Computed values

bare Ru(0001), 2,2,6,6-tetramethyl-3,5-heptanedione (enol) adsorbed, 1.57 nm² cell, gas at 10 Pa by transition-state theory on optB88-vdW//r2SCAN+rVV10 (remark: not checked against measurements) → log10 θ_mol,eq (fractional, non-reactive) at 250 °C 0.0
amorphous SiO2 with 4.1 OH/nm², HfCl4 adsorbed on a full inhibitor layer of benzotriazole (bound by benzotriazole + OH* → C6H4N3* + H2O; 2.1 per nm²), 1.45 nm² cell by HSE06-D3(BJ)//r2SCAN+rVV10 (remark: not checked against measurements; one patch of a glass that a learned potential made; the slab has a lower form) → molecular adsorption energy (negative if bound) -1.18 eV
bare amorphous InGaZnO4, surface O atom (bonded to 2 Zn, and to Si of the adsorbate; 0.1 Å above the adsorbate-free surface's top heavy atom) beside reacted SiH2I2 (split into H2ISi (on O) and I (on Zn)), coverage 0.86 per nm² by HSE06 ΔSCF on r2SCAN+rVV10 geometries (remark: its lab check passed, but had no case like this; one small patch, and a learned potential made the glass; other products may be lower) → O 1s core-level binding energy (CLBE, from the surface's pre-adsorption vacuum level, aligned to one measured peak) 537.15 eV, oxygen 1s core-electron binding energy shift (ΔCEBE) from the same level in the substrate 1.10 eV
elementary step MoF2* → MoF* + F* on C-covered Mo(110) with 10.7 preadsorbed C atoms per nm², 1.12 nm² cell by optB88-vdW//rev-vdW-DF2 (remark: this method puts whole depositions too far uphill; the surface itself rearranges; the layer rearranges into a higher form than its reference, and a lower one may exist; the layer rearranges into a lower form than its reference; the layer has a lower arrangement that the search missed; may include a further rebuilding of the surface) → energy change of the surface reaction, each species adsorbed on its own 0.46 eV
H-terminated Si(110), reaction GeH3(g) + H* → GeH4(g) (abstraction by a radical) at a surface Si atom, 1.25 nm² cell by r2SCAN+rVV10 → ZPE correction to the adsorption energy of the unreacted adsorbed state 0.02 eV, ZPE contribution to the overall reaction energy, with reactants and products both at infinite separation 0.05 eV
monoclinic HfO2 in P21/c, Au on Hf's site, net spin 1 μB at charge -4 and 0 μB at charge -5 by HISS (remark: it has rearranged away from the named sites; one charge is never the lowest (negative U); an unsure charge correction; the host also self-traps holes; such values missed their lab check) → luminescence band width at 0 K for capture of a hole by the defect with charge -5 0.46 eV